Computed values

Compound	Symmetry	System	Functional	Remark	Result
ordered Hf0.5Zr0.5O2	Pmmn	+1% [010] uniaxial strain	GGA-PBEsol	-	strain energy E_s 0.851 meV per atom; uniaxial stress (tension positive) 2.482 GPa
InSn	Cmme	-4.5% (100) biaxial strain	GGA-PBE	doubtful	strain energy E_s 7.962 meV per atom
ordered Mg0.375Cd0.125Zn0.5O	Pm	+1.2% (001) biaxial strain	GGA-PBE	-	strain energy E_s 1.777 meV per atom; mean in-plane stress σ_∥ (positive = tensile) 1.984 GPa
Ta3Mo3N4	P4mm	+6.75% shear strain between [001] and [110]	MACE-MPA-0 (machine-learned potential)	-	strain energy E_s 10.69 meV per atom; shearing stress (τ) 4.438 GPa
CoNi4Si10	Immm	-1% (100) biaxial strain	PET-OMat-S (machine-learned potential)	-	strain energy E_s 1.861 meV per atom; mean in-plane stress σ_∥ (positive = tensile) -2.245 GPa
SnWO5	Pmc21	+0.8% biaxial strain in the (100) plane	GGA-PBE	-	strain energy E_s -0.182 meV per atom; mean in-plane stress σ_∥ (positive = tensile) 0.168 GPa
NiAs-type NiBi	-	(11-20) biaxial strain, ε_∥ = +1.6%, ε_⊥ = 0	MACE-MPA-0 (machine-learned potential)	-	strain energy E_s 5.898 meV per atom; mean in-plane stress σ_∥ (positive = tensile) 2.856 GPa
Th2SbN2	I4/mmm	-3% (001) biaxial strain	CHGNet 0.3.0 (machine-learned potential)	-	strain energy E_s 16.79 meV per atom; mean in-plane stress σ_∥ (positive = tensile) -3.975 GPa
CdPb5O6	-	nanosheet, +1% in-plane uniaxial strain perpendicular to the shortest lattice vector	PET-MAD-S 1.6 (machine-learned potential)	-	strain energy E_s 0.094 meV per atom; uniaxial stress (tension positive) 0.076 N/m
Cs2SiF6	Fm-3m	+1% [111] uniaxial strain	DFT-LDA	-	strain energy E_s 0.168 meV per atom; uniaxial stress (tension positive) 0.293 GPa
ordered GaTe0.5S0.5	P-6m2	-0.75% (0001) biaxial strain	PBE+D3(BJ)	-	strain energy E_s 1.059 meV per atom; mean in-plane stress σ_∥ (positive = tensile) -0.778 GPa
ordered PbSe0.2Te0.8	R-3m	[11-20] axis strained by -4.5%, remaining dimensions unchanged	MACE-MPA-0 (machine-learned potential)	-	strain energy E_s 15.27 meV per atom; uniaxial stress (tension positive) -3.289 GPa